Simulation summary

Hf3Te5Se in R3, #146 by r2SCAN+rVV10 → incompressibility 28 GPa
SnGe3Si6 in Imm2 by LDA → incompressibility 83 GPa
RbCaAt3 in P63/mmc by PET-MAD-S 1.6 (machine-learned potential) → incompressibility 10 GPa
ScAlWO6 in P-31c, #163 by PBEsol → incompressibility 201 GPa
ordered CdSiP0.5Sb0.5As in C2, #5 by SG4 → incompressibility 67 GPa
ordered RbIn0.5Ga0.5H2 in Amm2, #38 by PET-OMAD-S+D3(BJ) (machine-learned potential) → incompressibility 19 GPa
MnCuAl in P4/nmm, #129 by PBEsol → incompressibility 178 GPa
TaTiSi2C4 in P3m1, #156 by HSEsol → incompressibility 215 GPa
Mg2OsRuO8 in P2, #3 by MACE-MPA-0 (machine-learned potential) → incompressibility 113 GPa
ordered Ba0.5Sr0.5InO3 in Fm-3m, #225 by LDA → incompressibility 126 GPa
Ba2AlNbO6 (barium aluminum niobate) in Fm-3m, #225 by PET-OMAD-S (machine-learned potential) → incompressibility 164 GPa
Pb4Si3C in P3m1, #156 by PBEsol → incompressibility 52 GPa
ordered Cs0.5K0.5BeBr3 in Cm, #8 by PET-OMat-S+D3(BJ) (machine-learned potential) → incompressibility 12 GPa
Cs2Pt3Se4 in Fmmm, #69 by PBEsol → incompressibility 21 GPa
CaRuO3 in Cmcm by PBEsol → incompressibility 178 GPa
eta-Ti3N2 by HSE06 → incompressibility 236 GPa